DFT results

- SrCaIr2Fe2Si4 (space group C222, no. 21): PBEsol DOS within ~0.2 eV of E_F 0.649 states/eV per atom, Hill shear modulus 78.17 GPa, VRH Young's modulus 192.9 GPa, polycrystalline Poisson's ratio ν (Hill average) 0.234, v_L (polycrystal) 5.469 km/s, polycrystalline shear wave velocity 3.224 km/s
- Ba3Mg2As4 (space group C2/m, no. 12): r²SCAN+SOC formation energy from the elements -1.2 eV per atom
- Na3Sr3P2Sb (space group P-62m, no. 189): PBEsol (remark: doubtful) mean clamped-ion dielectric constant 8.593, directionally averaged long-wavelength refractive index 2.931
- RbCuTe (space group P-6m2), on the lattice of KCuTe: HSE06 theoretical energy gap 1.8 eV
- Hg4SSeTe2 (space group P3m1, no. 156), lattice fixed to that of Cd4SSeTe2: PBEsol lowest Γ-point phonon frequency excluding acoustic modes (imaginary reported as negative) 14.26 cm⁻¹
- MgHg2Zn3S6 (space group P3m1, no. 156), at 1.5 GPa: HSE06 relative volume variation -2.183 %
- Mo6As5P (space group P-62m, no. 189): MACE-MPA-0 (machine-learned potential) formation energy from the elements -0.3 eV per atom
- BaSrHf2O6 (space group R3, no. 146): r²SCAN+D3(BJ)-ATM reciprocal of the direction-averaged inverse hole effective mass 2.563 mₑ, highest Γ-point phonon frequency of the simulation cell 678.3 cm⁻¹
- WMn2Si (space group Fm-3m, no. 225): PBEsol+SOC DOS within ~0.2 eV of E_F 0.429 states/eV per atom
- ZrPd2Mg (space group P63/mmc, no. 194): PBEsol bulk modulus B_0 132 GPa
- CuInGe (space group F-43m, no. 216): PBEsol lowest Γ-point phonon frequency excluding acoustic modes (imaginary reported as negative) 58.13 cm⁻¹
- Pt4InGa3Ge4 (space group P-43m, no. 215): PBEsol volume 18 Å^3/atom